| Compound | Symmetry | System | Functional | Remark | Hole effective mass (harmonic mean over directions) [mₑ] |
|---|---|---|---|---|---|
| Al₄GaYN₆ | Cm | using the ScGaAl₄N₆ cell parameters | GGA-PBE | doubtful | 2.540 |